First-principles data

compound & system & method & density of states N(E) averaged over approximately EF ± 0.2 eV [states/eV per atom] & elastic strain energy [meV atom⁻¹] & mean in-plane 2D stress (positive = tensile) [N/m] \\
\hline
LuLaTe6 & 2D sheet, -1.2% biaxial strain in its plane & DFT (PBE) & 0.257 & 3.348 & -2.078 \\